Crystal  System  Functional  Remark  Lowest-energy charge state with the Fermi level at the In₀.₅Ga₀.₅As valence band edge [e]  Equilibrium charge state with EF at the conduction band edge of In₀.₅Ga₀.₅As [e]
a Ga vacancy near the interface of Al2O3 on As-terminated In0.5Ga0.5As(001)  2.4 Å into the In0.5Ga0.5As from interface 2, the lower As-terminated (001) face of In0.5Ga0.5As against Al2O3, at a site bonded to 4 As  HISS  one site in one model; shallow levels aren't counted; the defect moves or rebonds away from this site  3  1